orthorhombic GeSi$_2$O$_6$ (C222, No. 21)
functional: HSE06@PBE
computed bandgap: 6.56 eV

RhCo2Ag (P3m1)
functional: GGA-PBE
DOS within ~0.2 eV of E$_F$: 0.798 states/eV per atom
avg. Fermi velocity v$_F$: 3.732 10⁵ m/s
degree of spin polarisation around E$_F$: -35.03 %
maximum site-projected spin moment: 1.821 μ_B
Drude plasma energy ħω_p averaged over directions: 5.708 eV
in-plane Drude plasma frequency: 6.321 eV